First-principles data

We ran r2SCAN+rVV10 on C9H14ClNO4S2 [P-1] and found that its NN H–N separation is 1.03 angstrom, its NN C–H separation is 1.08 angstrom, its closest C–C contact distance is 1.39 angstrom, its NN O–S separation is 1.45 angstrom and its NN C–Cl separation is 1.73 angstrom.
We ran r2SCAN+rVV10 on MgIn4GeSe8 [R3m] and found that its NN Mg–Se separation is 2.57 angstrom, its NN In–Se separation is 2.59 angstrom and its NN Ge–Se separation is 2.73 angstrom.